Within DFT (PBEsol), neutral antisite Zr on the Sr sublattice in Sr₂Ag₂ZrS₅ [#12] (30-atom simulation cell, with respect to the elemental phases) is found to have an E_form of 1.83 eV.

Within r²SCAN+D3(BJ)-ATM, ScAl₃As₄S₁₆ [#82] is found to have a static dielectric constant κ of 7.9.

Within DFT (r2SCAN), a neutral N vacancy defect (next to 4 Hf and 2 Ti) in Hf₂Ti₂CN₃ [#123] (supercell of 32 atoms) is found to have a mean outward displacement of first-shell atoms from the defect site of 0.058 Å and a largest displacement magnitude among host-lattice atoms of 0.086 Å.

Ti4AuZnC2 [P-6m2] was studied in DFT (PBEsol), where its D(E) averaged from about 0.4 eV below to about 0.4 eV above E_F equals 0.711 states/eV per atom.

A (100)-oriented surface of CaNi₂O₅ [#59] (film thickness 7.2 Å) was studied in r²SCAN+rVV10, where its calculated VBM–CBM gap equals 0.25 eV.

Co₂ZnAl₃ [#123] was studied in DFT (r2SCAN) (remark: doubtful: it includes the strain energy of another functional's geometry), where its heat of formation equals -0.37 eV per atom.

Ba₃Sr₅S₈ [#38] was studied in DFT (r2SCAN), where its conduction-band effective mass equals 0.59 m0.

Within DFT (PBEsol), the (001) surface of TiMoSi [Pnma] (12.0 Å film) is found to have an E_surf of 2.63 J m⁻².